{"compound": "fluorinated monoclinic HfO2(-111) surface (18.3 F/nm²)", "system": "surface F atom (bonded to Hf; 0.5 Å below the adsorbate-free surface's top heavy atom) beside intact adsorbed SiH2(NHtBu)2, adsorbed at an areal density of 0.76/nm²", "method": "r2SCAN+rVV10", "remark": "the surface is metastable, as it has a lower form; a bond of the surface opens", "d(F–Hf) [Å]": 1.91}